Calculated properties

| crystal | case | functional | remark | result |
|---|---|---|---|---|
| a-Ga-Zn-O (cation ratio Ga:Zn = 2:1) | O atom (bonded to 2 Ga and 1 Zn; 3.34 Å from the defect) at an O vacancy with one H 2.5 Å away (charge -1; as H on metal; the missing O was bonded to 2 Ga and 2 Zn; the metals nearest to the vacant site are Zn at 1.6 Å, Ga at 2.1 Å, Ga at 2.2 Å, Zn at 2.4 Å and Ga at 3.6 Å) | HSE06 on r2SCAN geometries | such values missed their lab check; a learned potential made the glass; metals trap two of the electrons | C_Q(¹⁷O) 5.72 MHz |
| amorphous In-Ga oxide (In:Ga = 1:2) | O atom (bonded to 2 In and 1 Ga; 2.57 Å from the defect) at interstitial H (charge +1; as a hydroxyl; nearest metals Ga at 2.3 Å, Ga at 2.7 Å, In at 2.7 Å, Ga at 2.8 Å and Ga at 2.9 Å) | HSE06 on r2SCAN geometries | such values missed their lab check; a learned potential made the glass; includes a lasting rearrangement of the glass | C_Q(¹⁷O) 5.50 MHz |
| amorphous In-Ga-Zn oxide (In:Ga:Zn = 3:2:1) | O atom (bonded to 2 In and 1 Ga; 2.82 Å from the defect) at interstitial H (charge -1; as a hydroxyl; nearest metals Ga at 2.3 Å, In at 2.3 Å, In at 2.6 Å, In at 2.9 Å and Ga at 2.9 Å) | r²SCAN | such values missed their lab check; a learned potential made the glass; it may ionize in a larger cell; metals trap two of the electrons, and in HSE06 such forms are almost never as stable as charge +1 | C_Q(¹⁷O) 5.75 MHz; asymmetry parameter of the nuclear quadrupole interaction 0.54 |
| a-InGaZnO (In:Ga:Zn = 2:3:1) | O atom (bonded to 1 In, 2 Ga and 1 Zn; 2.47 Å from the defect) at an O vacancy holding two H (charge +2; as one H on metal and a hydroxyl; the missing O was bonded to 1 In and 2 Ga; nearest metals Ga at 1.8 Å, In at 2.2 Å, Ga at 2.5 Å, Ga at 3.4 Å and Ga at 3.8 Å) | r²SCAN | such values missed their lab check; a learned potential made the glass | C_Q(¹⁷O) 1.37 MHz; asymmetry parameter of the nuclear quadrupole interaction 0.09 |
| a-Ga-Zn-O (cation ratio Ga:Zn = 5:1) | O atom (bonded to 3 Ga at 1.90 to 1.91 Å), no defects, quench #3 | LAK on r2SCAN geometries | such values missed their lab check; a learned potential made the glass | C_Q(¹⁷O) 4.99 MHz |
| a-In-Ga-O (cation ratio In:Ga = 2:1) | O atom (bonded to 3 In at 2.05 to 2.18 Å), no defects, quench #6 | r2SCAN with semicore states | such values missed their lab check; a learned potential made the glass | C_Q(¹⁷O) 5.25 MHz |
| amorphous In-Ga-Zn oxide (In:Ga:Zn = 1:2:1) | O atom (bonded to 1 In and 2 Ga; 2.91 Å from the defect) at an O vacancy (charge +2; the missing O was bonded to 2 Ga and 2 Zn; nearest metals Ga at 2.1 Å, Zn at 2.2 Å, Zn at 2.5 Å, Ga at 2.6 Å and Ga at 3.4 Å) | HSE06 on r2SCAN geometries | such values missed their lab check; a learned potential made the glass | C_Q(¹⁷O) 5.15 MHz |
| a-InGaZnO (In:Ga:Zn = 2:1:3) | O atom (bonded to 2 In and 2 Zn; 3.13 Å from the defect) at an O vacancy (charge +2; the missing O was bonded to 2 In and 2 Zn; nearest metals Zn at 1.8 Å, In at 2.6 Å, Zn at 2.6 Å, In at 2.7 Å and In at 3.4 Å) | r²SCAN | such values missed their lab check; a learned potential made the glass; includes a lasting rearrangement of the glass | C_Q(¹⁷O) -1.59 MHz; asymmetry parameter of the nuclear quadrupole interaction 0.33 |
| a-InGaZnO (In:Ga:Zn = 1:4:1) | O atom (bonded to 3 Ga; to 3 Ga and 1 Zn without the defect; 2.11 Å from the defect) at interstitial H (charge -1; as a hydroxyl; nearest metals Zn at 2.3 Å, Ga at 2.3 Å, In at 2.5 Å, Ga at 2.8 Å and Ga at 3.0 Å) | LAK on r2SCAN geometries | such values missed their lab check; a learned potential made the glass; metals trap two of the electrons, and in HSE06 such forms are almost never as stable as charge +1 | C_Q(¹⁷O) 4.22 MHz |
| a-InGaZnO (In:Ga:Zn = 10:1:1) | O atom (bonded to 4 In; 3.75 Å from the defect) at interstitial H (charge -1; as a hydroxyl; nearest metals Ga at 2.5 Å, In at 2.7 Å, In at 2.9 Å, In at 2.9 Å and In at 2.9 Å) | r²SCAN | such values missed their lab check; a learned potential made the glass; metals trap two of the electrons, and in HSE06 such forms are almost never as stable as charge +1 | C_Q(¹⁷O) 2.04 MHz; asymmetry parameter of the nuclear quadrupole interaction 0.48 |
| a-InGaZnO (In:Ga:Zn = 5:1:6) | O atom (bonded to 1 In, 1 Ga and 2 Zn; 3.76 Å from the defect) at interstitial H (charge -1; as a hydroxyl; nearest metals Zn at 2.3 Å, In at 2.5 Å, Ga at 2.8 Å, In at 3.0 Å and Zn at 3.2 Å) | r²SCAN | such values missed their lab check; a learned potential made the glass; it may ionize in a larger cell; metals trap two of the electrons, and in HSE06 such forms are almost never as stable as charge +1; includes a lasting rearrangement of the glass; the sign means little, as η is near 1 | C_Q(¹⁷O) 2.04 MHz; asymmetry parameter of the nuclear quadrupole interaction 0.98 |
| amorphous In-Ga oxide (In:Ga = 1:5) | O atom (bonded to 1 In and 2 Ga; 3.60 Å from the defect) at interstitial H (charge -1; as a hydroxyl; nearest metals Ga at 2.4 Å, Ga at 2.5 Å, In at 2.6 Å, Ga at 3.0 Å and Ga at 3.1 Å) | HSE06 on r2SCAN geometries | such values missed their lab check; a learned potential made the glass; metals trap two of the electrons, and in HSE06 such forms are almost never as stable as charge +1 | C_Q(¹⁷O) 6.29 MHz |
| amorphous In2O3 (a-In2O3) | O atom (bonded to 4 In; to 3 In without the defect; 3.67 Å from the defect) at an O vacancy (charge 0; the missing O was bonded to 3 In; nearest metals In at 1.9 Å, In at 2.0 Å, In at 2.3 Å, In at 2.5 Å and In at 3.4 Å) | HSE06 on r2SCAN geometries | such values missed their lab check; a learned potential made the glass; it may ionize in a larger cell; includes a lasting rearrangement of the glass | C_Q(¹⁷O) -1.94 MHz |
| a-In-Zn-O (cation ratio In:Zn = 1:3) | O atom (bonded to 2 In and 1 Zn; 2.92 Å from the defect) at an O vacancy holding one H (charge -1; as H on metal; the missing O was bonded to 3 In and 1 Zn; nearest metals Zn at 1.8 Å, In at 1.9 Å, Zn at 2.0 Å, In at 2.8 Å and In at 3.7 Å) | LAK on r2SCAN geometries | such values missed their lab check; a learned potential made the glass; it may ionize in a larger cell; metals trap two of the electrons, and in HSE06 such forms are almost never as stable as charge +1; includes a lasting rearrangement of the glass | C_Q(¹⁷O) 3.98 MHz |
| amorphous In-Ga-Zn oxide (In:Ga:Zn = 1:3:6) | O atom (bonded to 1 Ga and 2 Zn at 1.82 to 1.91 Å), defect-free, quenched sample 7 | r2SCAN with semicore states | such values missed their lab check; a learned potential made the glass | C_Q(¹⁷O) 5.06 MHz |
| amorphous In-Ga-Zn oxide (In:Ga:Zn = 3:1:1) | O atom (bonded to 1 In and 2 Ga; 3.18 Å from the defect) at an O vacancy holding one H (charge +1; as H on metal; the missing O was bonded to 1 In and 2 Ga; nearest metals Ga at 1.9 Å, Ga at 2.2 Å, In at 2.8 Å, In at 3.4 Å and In at 3.5 Å) | r²SCAN | such values missed their lab check; a learned potential made the glass | C_Q(¹⁷O) 5.65 MHz; asymmetry parameter of the nuclear quadrupole interaction 0.49 |
| a-InGaZnO (In:Ga:Zn = 2:1:1) | O atom (bonded to 2 In and 1 Zn; 2.79 Å from the defect) at an O vacancy holding one H (charge -1; as H on metal; the missing O was bonded to 1 In, 1 Ga and 1 Zn; nearest metals Ga at 1.5 Å, In at 1.9 Å, Zn at 2.4 Å, Ga at 3.4 Å and Ga at 3.6 Å) | LAK on r2SCAN geometries | such values missed their lab check; a learned potential made the glass; it may ionize in a larger cell; metals trap two of the electrons, and in HSE06 such forms are almost never as stable as charge +1 | C_Q(¹⁷O) -3.65 MHz |
| a-In-Zn-O (cation ratio In:Zn = 2:1) | O atom (bonded to 2 In and 1 Zn at 1.94 to 2.31 Å), no defects, quench #3 | LAK on r2SCAN geometries | such values missed their lab check; a learned potential made the glass | C_Q(¹⁷O) 4.49 MHz |
| a-Ga-Zn-O (cation ratio Ga:Zn = 1:5) | O atom (bonded to 4 Zn; 2.84 Å from the defect) at an O vacancy (charge +2; the missing O was bonded to 4 Zn; nearest metals Zn at 1.9 Å, Zn at 2.0 Å, Zn at 2.3 Å, Zn at 2.4 Å and Ga at 2.9 Å) | HSE06 on r2SCAN geometries | such values missed their lab check; a learned potential made the glass | C_Q(¹⁷O) -2.50 MHz |
| melt-quenched amorphous InGaZnO4 (quench rate 3 K/ps) | O atom (bonded to 2 In and 1 Zn; 2.94 Å from the defect) at an O vacancy with one H 2.4 Å away (charge -1; as H on metal; the missing O was bonded to 2 Ga and 1 Zn; the metals nearest to the vacant site are Zn at 1.4 Å, Ga at 1.4 Å, Ga at 2.0 Å, Zn at 3.4 Å and Zn at 3.7 Å) | LAK on r2SCAN geometries | such values missed their lab check; a learned potential made the glass; it may ionize in a larger cell; metals trap two of the electrons, and in HSE06 such forms are almost never as stable as charge +1 | C_Q(¹⁷O) 5.59 MHz |
| a-In-Zn-O (cation ratio In:Zn = 1:2) | O atom (bonded to 3 In and 1 Zn; 3.14 Å from the defect) at interstitial H (charge -1; as H on metal; nearest metals Zn at 1.6 Å, Zn at 1.8 Å, Zn at 2.5 Å, In at 2.9 Å and Zn at 3.3 Å) | HSE06 on r2SCAN geometries | such values missed their lab check; a learned potential made the glass; usually not the lowest form at this charge | C_Q(¹⁷O) -2.00 MHz |
| amorphous Ga-Zn oxide (Ga:Zn = 1:1) | O atom (bonded to 2 Ga and 1 Zn at 1.88 to 2.00 Å), defect-free, quenched sample 7 | LAK on r2SCAN geometries | such values missed their lab check; a learned potential made the glass | C_Q(¹⁷O) 3.89 MHz |
| a-In-Zn-O (cation ratio In:Zn = 1:1) | O atom (bonded to 2 In and 2 Zn; 2.78 Å from the defect) at interstitial H (charge -1; as H on metal; nearest metals Zn at 1.6 Å, In at 1.9 Å, Zn at 2.2 Å, In at 3.2 Å and In at 3.2 Å) | r²SCAN | such values missed their lab check; a learned potential made the glass; usually not the lowest form at this charge; the sign means little, as η is near 1 | C_Q(¹⁷O) 1.35 MHz; asymmetry parameter of the nuclear quadrupole interaction 0.95 |
| a-InGaZnO (In:Ga:Zn = 1:3:2) | O atom (bonded to 1 In, 1 Ga and 2 Zn; 3.26 Å from the defect) at an O vacancy (charge 0; the missing O was bonded to 2 Ga and 2 Zn; nearest metals Zn at 1.5 Å, Ga at 1.5 Å, Zn at 2.3 Å, Ga at 2.3 Å and Ga at 3.5 Å) | LAK on r2SCAN geometries | such values missed their lab check; a learned potential made the glass | C_Q(¹⁷O) -2.55 MHz |
| a-In-Zn-O (cation ratio In:Zn = 5:1) | O atom (bonded to 3 In at 2.04 to 2.15 Å), no defects, quench #4 | r2SCAN with semicore states | such values missed their lab check; a learned potential made the glass | C_Q(¹⁷O) 5.31 MHz |
| a-In-Ga-O (cation ratio In:Ga = 1:1) | O atom (bonded to 3 Ga; 3.76 Å from the defect) at an O vacancy holding one H (charge +1; as H on metal; the missing O was bonded to 1 In and 2 Ga; nearest metals Ga at 1.9 Å, In at 2.3 Å, Ga at 2.8 Å, In at 3.5 Å and In at 3.6 Å) | LAK on r2SCAN geometries | such values missed their lab check; a learned potential made the glass | C_Q(¹⁷O) 4.51 MHz |
| a-In-Zn-O (cation ratio In:Zn = 1:5) | O atom (bonded to 2 In and 2 Zn at 1.93 to 2.29 Å), no defects, quench #4 | LAK on r2SCAN geometries | such values missed their lab check; a learned potential made the glass | C_Q(¹⁷O) 1.57 MHz |
| a-InGaZnO (In:Ga:Zn = 4:1:1) | O atom (bonded to 1 In, 1 Ga and 2 Zn; 3.09 Å from the defect) at an O vacancy (charge 0; the missing O was bonded to 2 In, 1 Ga and 1 Zn; nearest metals Zn at 1.7 Å, Ga at 1.7 Å, In at 2.4 Å, In at 2.4 Å and Ga at 3.3 Å) | HSE06 on r2SCAN geometries | such values missed their lab check; a learned potential made the glass | C_Q(¹⁷O) 2.98 MHz |
| amorphous Ga2O3 (a-Ga2O3) | O atom (bonded to 3 Ga; 2.39 Å from the defect) at an O vacancy (charge +2; the missing O was bonded to 3 Ga; nearest metals Ga at 1.9 Å, Ga at 2.2 Å, Ga at 2.9 Å, Ga at 3.0 Å and Ga at 3.2 Å) | LAK on r2SCAN geometries | such values missed their lab check; a learned potential made the glass; includes a lasting rearrangement of the glass | C_Q(¹⁷O) 6.43 MHz |